Simulation summary

scission of surface-bound CCCHCHCCC into surface-bound CCHCHCC and C2 on Ru(0001) was studied in RPBE//rev-vdW-DF2 (remark: the barrier may be too low, as DFT didn't follow the whole path), where its forward barrier E_a,fwd, referenced to the adsorbed reactant equals 1.05 eV. Within RPBE//rev-vdW-DF2, SiI4* dissociation to SiI3* + I* on the NiSi(111) surface exposing both Ni and Si (remark: the saddle is mainly another motion than the bond's breaking; the reactant is unbound in this method, so this means little) is found to have a forward barrier E_a,fwd, referenced to the adsorbed reactant of 0.07 eV. the surface reaction cyclo[CH2CH2CH2CHCH](ads) → cyclo[CH2CH2CHCHCH](ads) + H(ads) on Rh(111) was studied in RPBE//rev-vdW-DF2, where its forward barrier E_a,fwd, referenced to the adsorbed reactant equals 0.62 eV and its transition-state energy relative to the gas-phase reactant equals 0.47 eV. the reaction MoOF* → MoF* + O* on Mo(110) was studied in RPBE//rev-vdW-DF2, where its forward barrier E_a,fwd, referenced to the adsorbed reactant equals 0.56 eV. cyclopentadienyl formation on Ir(211) via cyclo[CH(O)CHCHCHCH]* → C5H5* + O* was studied in rev-vdW-DF2 (remark: this method missed its lab check), where its forward barrier E_a,fwd, referenced to the adsorbed reactant equals 1.15 eV.